Calculated properties

Task: estimate the PBEsol result for Na₃BiSe₄ (space group No. 121) (remark: without LO-TO splitting).
Answer: highest-frequency Γ mode without LO–TO splitting 206 cm-1

Q: What does r2SCAN give for Ta2GeP (space group Pc)?
A: The E_form is -0.5 eV/atom.

Q: What does HSE03 give for Ti₂WCu (space group No. 123)?
A: The theoretical bandgap energy is 0.0 eV.

Q: What does rVV10 give for AuC₂N₃ (space group No. 63) (+1.2% biaxial strain in the (001) plane)?
A: The cell volume per atom is 14 Å³/atom.

Task: estimate the PET-OMat-S (machine-learned potential) result for Ti2VC3 (space group P4/mmm).
Answer: E_form -0.7 eV/atom

Task: estimate the r2SCAN result for ordered AgTe₀.₂₅S₁.₇₅ (space group No. 1).
Answer: average electronic part of the relative permittivity 7.263 and directionally averaged long-wavelength refractive index 2.695

Q: What does HSE06 give for RbKLiP (space group No. 186)?
A: The Debye temperature from elastic constants is 172.2 K.

Q: What does HSE12s give for NbRuSi2 (space group P4/nmm)?
A: The N(E) within ~0.2 eV of EF is 0.473 states/eV per atom.

Q: What does HSE06 give for K2LaAgI6 (space group P-3m1)?
A: The lowest zone-center optical phonon frequency (negative if imaginary) is -33.37 cm-1.

Task: estimate the N12 result for LiCd2InSe4 (space group I-42m).
Answer: Debye temperature from elastic constants 194.7 K

Task: estimate the r2SCAN result for MgCd3Hg2Te6 (space group P3m1).
Answer: harmonic mean of the directional hole effective masses 0.154 m_e

Task: estimate the HSE06 result for ordered CdS₀.₂₅Se₀.₇₅ (space group No. 31) (at 4.5 GPa).
Answer: unit-cell parameter a 8.394 Å, cell parameter along the b axis 7.269 Å, c-axis lattice parameter 6.846 Å, crystal density 5.713 g/cm³, mean nearest-neighbour distance 2.530 Å and minimum first-shell coordination distance d_min of Cd 2.492 Å

Task: estimate the SevenNet-l3i5+D3(BJ) (machine-learned potential) result for Bi₄As₂Se₃ (space group No. 164) (-2% uniaxial strain along [1-100]) (remark: without LO-TO splitting).
Answer: highest-frequency Γ mode without LO–TO splitting 186 cm-1

Q: What does r2SCAN give for LiVO₃ (lithium metavanadate) (space group No. 8)?
A: The static k value is 5.
Measurements on LiVO3 (C2/c) find a static permittivity of 20 (single crystal, along Z).

Task: estimate the vdW-DF-cx result for Zr₂TaIr (space group No. 131) (on the lattice of Ti2TaIr).
Answer: N(E) within ~0.2 eV of EF 0.761 states/eV per atom

Task: estimate the HSE12s+SOC result for Y2In2S (space group R-3m) (+1% biaxial strain in the (0001) plane).
Answer: cell volume per atom 27 Å³/atom